DFT results

Zn lattice-matched in-plane to an Ta(110) substrate was studied in rev-vdW-DF2 (remark: the same calculation in r2SCAN+rVV10 missed its lab check on wetting), where its per-atom energy of deposited monolayer 1 relative to the unstrained bulk metal (negative if the film wets the substrate) equals -0.53 eV, its energy per atom to add ML 2, referenced to strain-free bulk metal equals -0.01 eV, its energy per atom to add ML 3, referenced to strain-free bulk metal equals 0.02 eV, its surface energy change Δγ at 1 ML, with the film metal referenced to its bulk equals -1.11 J m-2, its binding energy per atom of the first monolayer relative to free atoms (positive = bound) equals 1.64 eV and its energy per film atom to move the first monolayer from on top of the substrate to just below its top layer equals 1.12 eV.
Within r2SCAN+rVV10, a pseudomorphic Pt film on the bare Ta-terminated θ-TaN(0001) surface (remark: this method missed its lab check on wetting; the slab's magnetism may be an artefact) is found to have a per-atom energy of deposited monolayer 1 relative to the unstrained bulk metal (negative if the film wets the substrate) of -1.49 eV, an energy per atom to add ML 2, referenced to strain-free bulk metal of 0.17 eV, an energy per atom to add ML 3, referenced to strain-free bulk metal of 0.30 eV, a surface energy change Δγ at 1 ML, with the film metal referenced to its bulk of -3.22 J m-2 and a binding energy per atom of the first monolayer relative to free atoms (positive = bound) of 7.60 eV.
pseudomorphic Al on Hf(0001) was studied in r2SCAN+rVV10 (remark: this method missed its lab check on wetting; the slab's magnetism may be an artefact), where its per-atom energy of deposited monolayer 1 relative to the unstrained bulk metal (negative if the film wets the substrate) equals -0.58 eV, its energy per atom to add ML 2, referenced to strain-free bulk metal equals 0.14 eV, its energy per atom to add ML 3, referenced to strain-free bulk metal equals 0.08 eV, its surface energy change Δγ at 1 ML, with the film metal referenced to its bulk equals -1.05 J m-2, its binding energy per atom of the first monolayer relative to free atoms (positive = bound) equals 4.32 eV and its energy per film atom to move the first monolayer from on top of the substrate to just below its top layer equals 0.33 eV.
Pt grown pseudomorphically on the clean ZrN(100) surface was studied in r2SCAN+rVV10 (remark: this method missed its lab check on wetting; includes a change of the substrate itself), where its per-atom energy of deposited monolayer 1 relative to the unstrained bulk metal (negative if the film wets the substrate) equals 0.77 eV, its energy per atom to add ML 2, referenced to strain-free bulk metal equals 0.21 eV, its surface energy change Δγ at 1 ML, with the film metal referenced to its bulk equals 1.18 J m-2 and its binding energy per atom of the first monolayer relative to free atoms (positive = bound) equals 5.34 eV.
Os lattice-matched in-plane to an Au(111) substrate was studied in r2SCAN+rVV10 (remark: this method missed its lab check on wetting), where its per-atom energy of deposited monolayer 1 relative to the unstrained bulk metal (negative if the film wets the substrate) equals 2.38 eV, its energy per atom to add ML 2, referenced to strain-free bulk metal equals -0.32 eV, its energy per atom to add ML 3, referenced to strain-free bulk metal equals 0.16 eV, its surface energy change Δγ at 1 ML, with the film metal referenced to its bulk equals 5.24 J m-2, its binding energy per atom of the first monolayer relative to free atoms (positive = bound) equals 6.18 eV and its energy per film atom to move the first monolayer from on top of the substrate to just below its top layer equals -0.58 eV.
Within rev-vdW-DF2, Os lattice-matched in-plane to an Zn(0001) substrate (remark: the same calculation in r2SCAN+rVV10 missed its lab check on wetting) is found to have a per-atom energy of deposited monolayer 1 relative to the unstrained bulk metal (negative if the film wets the substrate) of 1.40 eV, an energy per atom to add ML 2, referenced to strain-free bulk metal of 0.17 eV, an energy per atom to add ML 3, referenced to strain-free bulk metal of 0.04 eV, a surface energy change Δγ at 1 ML, with the film metal referenced to its bulk of 3.76 J m-2, a binding energy per atom of the first monolayer relative to free atoms (positive = bound) of 7.31 eV and an energy per film atom to move the first monolayer from on top of the substrate to just below its top layer of -0.64 eV.
pseudomorphic Ag on Al(110) was studied in rev-vdW-DF2 (remark: the same calculation in r2SCAN+rVV10 missed its lab check on wetting), where its per-atom energy of deposited monolayer 1 relative to the unstrained bulk metal (negative if the film wets the substrate) equals -0.14 eV, its energy per atom to add ML 2, referenced to strain-free bulk metal equals 0.11 eV, its energy per atom to add ML 3, referenced to strain-free bulk metal equals 0.00 eV, its surface energy change Δγ at 1 ML, with the film metal referenced to its bulk equals -0.19 J m-2, its binding energy per atom of the first monolayer relative to free atoms (positive = bound) equals 2.91 eV and its energy per film atom to move the first monolayer from on top of the substrate to just below its top layer equals 0.10 eV.
Ni lattice-matched in-plane to an Ru(0001) substrate was studied in r2SCAN+rVV10 (remark: this method missed its lab check on wetting), where its per-atom energy of deposited monolayer 1 relative to the unstrained bulk metal (negative if the film wets the substrate) equals 0.00 eV, its energy per atom to add ML 2, referenced to strain-free bulk metal equals 0.21 eV, its energy per atom to add ML 3, referenced to strain-free bulk metal equals 0.19 eV, its surface energy change Δγ at 1 ML, with the film metal referenced to its bulk equals -0.01 J m-2, its binding energy per atom of the first monolayer relative to free atoms (positive = bound) equals 4.85 eV and its energy per film atom to move the first monolayer from on top of the substrate to just below its top layer equals 0.52 eV.
Within r2SCAN+rVV10, Cu lattice-matched in-plane to an Ni(110) substrate (remark: this method missed its lab check on wetting; the program warned about an electronic state) is found to have a per-atom energy of deposited monolayer 1 relative to the unstrained bulk metal (negative if the film wets the substrate) of -0.22 eV, an energy per atom to add ML 2, referenced to strain-free bulk metal of -0.04 eV, a surface energy change Δγ at 1 ML, with the film metal referenced to its bulk of -0.42 J m-2, a binding energy per atom of the first monolayer relative to free atoms (positive = bound) of 4.36 eV and an energy per film atom to move the first monolayer from on top of the substrate to just below its top layer of 0.37 eV.
Within rev-vdW-DF2, Zn grown pseudomorphically on the clean TiC(100) surface (remark: the same calculation in r2SCAN+rVV10 missed its lab check on wetting) is found to have a per-atom energy of deposited monolayer 1 relative to the unstrained bulk metal (negative if the film wets the substrate) of 0.01 eV, an energy per atom to add ML 2, referenced to strain-free bulk metal of -0.04 eV, an energy per atom to add ML 3, referenced to strain-free bulk metal of -0.03 eV, a surface energy change Δγ at 1 ML, with the film metal referenced to its bulk of 0.02 J m-2 and a binding energy per atom of the first monolayer relative to free atoms (positive = bound) of 1.09 eV.
Rh grown pseudomorphically on the clean ZrN(100) surface was studied in DFT-PBEsol (remark: the same calculation in r2SCAN+rVV10 missed its lab check on wetting), where its per-atom energy of deposited monolayer 1 relative to the unstrained bulk metal (negative if the film wets the substrate) equals 1.00 eV, its energy per atom to add ML 2, referenced to strain-free bulk metal equals 0.55 eV, its energy per atom to add ML 3, referenced to strain-free bulk metal equals -0.33 eV, its surface energy change Δγ at 1 ML, with the film metal referenced to its bulk equals 1.54 J m-2 and its binding energy per atom of the first monolayer relative to free atoms (positive = bound) equals 5.67 eV.
Within rev-vdW-DF2, Co lattice-matched in-plane to an Pt(111) substrate (remark: the same calculation in r2SCAN+rVV10 missed its lab check on wetting) is found to have a per-atom energy of deposited monolayer 1 relative to the unstrained bulk metal (negative if the film wets the substrate) of 0.42 eV, an energy per atom to add ML 2, referenced to strain-free bulk metal of 0.10 eV, an energy per atom to add ML 3, referenced to strain-free bulk metal of 0.34 eV, a surface energy change Δγ at 1 ML, with the film metal referenced to its bulk of 0.99 J m-2, a binding energy per atom of the first monolayer relative to free atoms (positive = bound) of 4.75 eV and an energy per film atom to move the first monolayer from on top of the substrate to just below its top layer of -0.69 eV.
Zn lattice-matched in-plane to an Au(111) substrate was studied in rev-vdW-DF2 (remark: the same calculation in r2SCAN+rVV10 missed its lab check on wetting), where its per-atom energy of deposited monolayer 1 relative to the unstrained bulk metal (negative if the film wets the substrate) equals -0.12 eV, its energy per atom to add ML 2, referenced to strain-free bulk metal equals -0.02 eV, its energy per atom to add ML 3, referenced to strain-free bulk metal equals -0.02 eV, its surface energy change Δγ at 1 ML, with the film metal referenced to its bulk equals -0.26 J m-2, its binding energy per atom of the first monolayer relative to free atoms (positive = bound) equals 1.22 eV and its energy per film atom to move the first monolayer from on top of the substrate to just below its top layer equals -0.24 eV.
Within RPBE, a pseudomorphic Pd film on the bare Ta-terminated θ-TaN(0001) surface (remark: the same calculation in r2SCAN+rVV10 missed its lab check on wetting; this method wrongly makes the bulk metal magnetic) is found to have a per-atom energy of deposited monolayer 1 relative to the unstrained bulk metal (negative if the film wets the substrate) of -1.27 eV, an energy per atom to add ML 2, referenced to strain-free bulk metal of 0.00 eV, an energy per atom to add ML 3, referenced to strain-free bulk metal of 0.14 eV and a surface energy change Δγ at 1 ML, with the film metal referenced to its bulk of -2.73 J m-2.
Ta grown pseudomorphically on the clean TiC(100) surface was studied in r2SCAN+rVV10 (remark: this method missed its lab check on wetting), where its per-atom energy of deposited monolayer 1 relative to the unstrained bulk metal (negative if the film wets the substrate) equals 0.80 eV, its energy per atom to add ML 2, referenced to strain-free bulk metal equals 0.30 eV, its energy per atom to add ML 3, referenced to strain-free bulk metal equals 0.03 eV, its surface energy change Δγ at 1 ML, with the film metal referenced to its bulk equals 1.38 J m-2 and its binding energy per atom of the first monolayer relative to free atoms (positive = bound) equals 7.50 eV.
Au lattice-matched in-plane to an Al(100) substrate was studied in RPBE (remark: the same calculation in r2SCAN+rVV10 missed its lab check on wetting), where its per-atom energy of deposited monolayer 1 relative to the unstrained bulk metal (negative if the film wets the substrate) equals -0.57 eV, its energy per atom to add ML 2, referenced to strain-free bulk metal equals 0.09 eV, its energy per atom to add ML 3, referenced to strain-free bulk metal equals 0.01 eV, its surface energy change Δγ at 1 ML, with the film metal referenced to its bulk equals -1.11 J m-2, its binding energy per atom of the first monolayer relative to free atoms (positive = bound) equals 3.03 eV and its energy per film atom to move the first monolayer from on top of the substrate to just below its top layer equals 0.16 eV.
Within rev-vdW-DF2, Fe grown pseudomorphically on the clean TaC(100) surface (remark: the same calculation in r2SCAN+rVV10 missed its lab check on wetting) is found to have a per-atom energy of deposited monolayer 1 relative to the unstrained bulk metal (negative if the film wets the substrate) of 1.03 eV, an energy per atom to add ML 2, referenced to strain-free bulk metal of -0.47 eV, an energy per atom to add ML 3, referenced to strain-free bulk metal of 0.28 eV, a surface energy change Δγ at 1 ML, with the film metal referenced to its bulk of 1.66 J m-2 and a binding energy per atom of the first monolayer relative to free atoms (positive = bound) of 4.01 eV.
Within RPBE, Co lattice-matched in-plane to an Ir(100) substrate (remark: the same calculation in r2SCAN+rVV10 missed its lab check on wetting) is found to have a per-atom energy of deposited monolayer 1 relative to the unstrained bulk metal (negative if the film wets the substrate) of -0.10 eV, an energy per atom to add ML 2, referenced to strain-free bulk metal of 0.06 eV, an energy per atom to add ML 3, referenced to strain-free bulk metal of 0.04 eV, a surface energy change Δγ at 1 ML, with the film metal referenced to its bulk of -0.21 J m-2, a binding energy per atom of the first monolayer relative to free atoms (positive = bound) of 4.45 eV and an energy per film atom to move the first monolayer from on top of the substrate to just below its top layer of 0.22 eV.
Within r2SCAN+rVV10, Pb lattice-matched in-plane to an Mo(100) substrate (remark: this method missed its lab check on wetting; the slab's magnetism may be an artefact) is found to have a per-atom energy of deposited monolayer 1 relative to the unstrained bulk metal (negative if the film wets the substrate) of -1.26 eV, an energy per atom to add ML 2, referenced to strain-free bulk metal of -0.07 eV, an energy per atom to add ML 3, referenced to strain-free bulk metal of 0.25 eV, a surface energy change Δγ at 1 ML, with the film metal referenced to its bulk of -2.05 J m-2, a binding energy per atom of the first monolayer relative to free atoms (positive = bound) of 4.36 eV and an energy per film atom to move the first monolayer from on top of the substrate to just below its top layer of 3.37 eV.
Within r2SCAN+rVV10, a molybdenum film strained to the in-plane lattice constant of monolayer MoS₂ (remark: this method missed its lab check on wetting) is found to have a per-atom energy of deposited monolayer 1 relative to the unstrained bulk metal (negative if the film wets the substrate) of 2.57 eV, an energy per atom to add ML 2, referenced to strain-free bulk metal of 0.02 eV, an energy per atom to add ML 3, referenced to strain-free bulk metal of 0.64 eV, a surface energy change Δγ at 1 ML, with the film metal referenced to its bulk of 4.73 J m-2 and a binding energy per atom of the first monolayer relative to free atoms (positive = bound) of 3.41 eV.
Ir grown pseudomorphically on the clean TaC(100) surface was studied in RPBE (remark: the same calculation in r2SCAN+rVV10 missed its lab check on wetting), where its per-atom energy of deposited monolayer 1 relative to the unstrained bulk metal (negative if the film wets the substrate) equals 0.90 eV, its energy per atom to add ML 2, referenced to strain-free bulk metal equals 0.71 eV, its energy per atom to add ML 3, referenced to strain-free bulk metal equals 0.22 eV, its surface energy change Δγ at 1 ML, with the film metal referenced to its bulk equals 1.46 J m-2 and its binding energy per atom of the first monolayer relative to free atoms (positive = bound) equals 5.63 eV.
Within r2SCAN+rVV10, Zr grown pseudomorphically on the clean TiN(100) surface (remark: this method missed its lab check on wetting) is found to have a per-atom energy of deposited monolayer 1 relative to the unstrained bulk metal (negative if the film wets the substrate) of -0.07 eV, an energy per atom to add ML 2, referenced to strain-free bulk metal of 0.12 eV, an energy per atom to add ML 3, referenced to strain-free bulk metal of 0.02 eV, a surface energy change Δγ at 1 ML, with the film metal referenced to its bulk of -0.13 J m-2 and a binding energy per atom of the first monolayer relative to free atoms (positive = bound) of 6.03 eV.
Within r2SCAN+rVV10, Ta lattice-matched in-plane to an Au(100) substrate (remark: this method missed its lab check on wetting) is found to have a per-atom energy of deposited monolayer 1 relative to the unstrained bulk metal (negative if the film wets the substrate) of 1.14 eV, an energy per atom to add ML 2, referenced to strain-free bulk metal of -0.41 eV, an energy per atom to add ML 3, referenced to strain-free bulk metal of 0.26 eV, a surface energy change Δγ at 1 ML, with the film metal referenced to its bulk of 2.17 J m-2, a binding energy per atom of the first monolayer relative to free atoms (positive = bound) of 7.17 eV and an energy per film atom to move the first monolayer from on top of the substrate to just below its top layer of -1.33 eV.
W lattice-matched in-plane to an Zr(0001) substrate was studied in DFT-PBEsol (remark: the same calculation in r2SCAN+rVV10 missed its lab check on wetting; includes a change of the substrate itself), where its per-atom energy of deposited monolayer 1 relative to the unstrained bulk metal (negative if the film wets the substrate) equals 1.69 eV, its energy per atom to add ML 2, referenced to strain-free bulk metal equals 0.24 eV, its surface energy change Δγ at 1 ML, with the film metal referenced to its bulk equals 3.08 J m-2, its binding energy per atom of the first monolayer relative to free atoms (positive = bound) equals 7.45 eV and its energy per film atom to move the first monolayer from on top of the substrate to just below its top layer equals -1.03 eV.
Within rev-vdW-DF2, pseudomorphic Re on Nb(100) (remark: the same calculation in r2SCAN+rVV10 missed its lab check on wetting) is found to have a per-atom energy of deposited monolayer 1 relative to the unstrained bulk metal (negative if the film wets the substrate) of 0.41 eV, an energy per atom to add ML 2, referenced to strain-free bulk metal of 0.33 eV, an energy per atom to add ML 3, referenced to strain-free bulk metal of 0.18 eV, a surface energy change Δγ at 1 ML, with the film metal referenced to its bulk of 0.60 J m-2, a binding energy per atom of the first monolayer relative to free atoms (positive = bound) of 7.68 eV and an energy per film atom to move the first monolayer from on top of the substrate to just below its top layer of -0.74 eV.
Within rev-vdW-DF2, Re grown pseudomorphically on the clean TiC(100) surface (remark: the same calculation in r2SCAN+rVV10 missed its lab check on wetting) is found to have a per-atom energy of deposited monolayer 1 relative to the unstrained bulk metal (negative if the film wets the substrate) of 1.75 eV, an energy per atom to add ML 2, referenced to strain-free bulk metal of -0.93 eV, an energy per atom to add ML 3, referenced to strain-free bulk metal of 0.76 eV, a surface energy change Δγ at 1 ML, with the film metal referenced to its bulk of 3.00 J m-2 and a binding energy per atom of the first monolayer relative to free atoms (positive = bound) of 6.33 eV.
pseudomorphic Re on Pt(111) was studied in rev-vdW-DF2 (remark: the same calculation in r2SCAN+rVV10 missed its lab check on wetting), where its per-atom energy of deposited monolayer 1 relative to the unstrained bulk metal (negative if the film wets the substrate) equals 0.57 eV, its energy per atom to add ML 2, referenced to strain-free bulk metal equals -0.40 eV, its energy per atom to add ML 3, referenced to strain-free bulk metal equals 0.10 eV, its surface energy change Δγ at 1 ML, with the film metal referenced to its bulk equals 1.35 J m-2, its binding energy per atom of the first monolayer relative to free atoms (positive = bound) equals 7.51 eV and its energy per film atom to move the first monolayer from on top of the substrate to just below its top layer equals -0.89 eV.
Within r2SCAN+rVV10, Ru lattice-matched in-plane to an Mo(110) substrate (remark: this method missed its lab check on wetting) is found to have a per-atom energy of deposited monolayer 1 relative to the unstrained bulk metal (negative if the film wets the substrate) of 0.00 eV, an energy per atom to add ML 2, referenced to strain-free bulk metal of 0.54 eV, an energy per atom to add ML 3, referenced to strain-free bulk metal of 0.32 eV, a surface energy change Δγ at 1 ML, with the film metal referenced to its bulk of -0.01 J m-2, a binding energy per atom of the first monolayer relative to free atoms (positive = bound) of 6.67 eV and an energy per film atom to move the first monolayer from on top of the substrate to just below its top layer of 0.49 eV.
Within rev-vdW-DF2, pseudomorphic Ag on Zn(0001) (remark: the same calculation in r2SCAN+rVV10 missed its lab check on wetting) is found to have a per-atom energy of deposited monolayer 1 relative to the unstrained bulk metal (negative if the film wets the substrate) of 0.40 eV, an energy per atom to add ML 2, referenced to strain-free bulk metal of 0.34 eV, an energy per atom to add ML 3, referenced to strain-free bulk metal of 0.28 eV, a surface energy change Δγ at 1 ML, with the film metal referenced to its bulk of 1.08 J m-2, a binding energy per atom of the first monolayer relative to free atoms (positive = bound) of 2.36 eV and an energy per film atom to move the first monolayer from on top of the substrate to just below its top layer of -0.13 eV.
pseudomorphic Ni on monolayer h-BN was studied in r2SCAN+rVV10 (remark: this method missed its lab check on wetting), where its per-atom energy of deposited monolayer 1 relative to the unstrained bulk metal (negative if the film wets the substrate) equals 1.41 eV, its energy per atom to add ML 2, referenced to strain-free bulk metal equals -0.06 eV, its energy per atom to add ML 3, referenced to strain-free bulk metal equals -0.01 eV, its surface energy change Δγ at 1 ML, with the film metal referenced to its bulk equals 4.18 J m-2 and its binding energy per atom of the first monolayer relative to free atoms (positive = bound) equals 3.44 eV.
Within rev-vdW-DF2, pseudomorphic Os on Fe(110) (remark: the same calculation in r2SCAN+rVV10 missed its lab check on wetting; a layer relaxed to another structure in this method) is found to have a per-atom energy of deposited monolayer 1 relative to the unstrained bulk metal (negative if the film wets the substrate) of 0.78 eV, an energy per atom to add ML 2, referenced to strain-free bulk metal of 1.33 eV, an energy per atom to add ML 3, referenced to strain-free bulk metal of 1.09 eV, a surface energy change Δγ at 1 ML, with the film metal referenced to its bulk of 2.25 J m-2, a binding energy per atom of the first monolayer relative to free atoms (positive = bound) of 7.93 eV and an energy per film atom to move the first monolayer from on top of the substrate to just below its top layer of 0.29 eV.
pseudomorphic Pt on Rh(100) was studied in r2SCAN+rVV10 (remark: this method missed its lab check on wetting), where its per-atom energy of deposited monolayer 1 relative to the unstrained bulk metal (negative if the film wets the substrate) equals -0.38 eV, its energy per atom to add ML 2, referenced to strain-free bulk metal equals 0.07 eV, its energy per atom to add ML 3, referenced to strain-free bulk metal equals 0.07 eV, its surface energy change Δγ at 1 ML, with the film metal referenced to its bulk equals -0.85 J m-2, its binding energy per atom of the first monolayer relative to free atoms (positive = bound) equals 6.49 eV and its energy per film atom to move the first monolayer from on top of the substrate to just below its top layer equals 0.39 eV.